Calculated properties

monoclinic Bi2Sb4Se6Te3 (C2/m), free-standing 2D crystal, 2-layer slab | DFT (LDA) | EA: 4.89 eV
orthorhombic Pt4CuCa (Cmmm) | DFT (PBEsol) | mean density of states in a window of roughly ±0.4 eV centred on E_F: 0.738 states/eV per atom | ΔE_mix vs. P6/mmm CaCu5 and P6/mmm CaPt5: -33.09 meV atom⁻¹
trigonal MoTaS3Se (P3m1) | DFT (LDA) | mean density of states in a window of roughly ±0.4 eV centred on E_F: 0.344 states/eV per atom
Al6P4SbAs (Cm), (010) surface, 17.9 Å film | PET-OMat-S (machine-learned potential) | surface energy γ: 0.88 J/m^2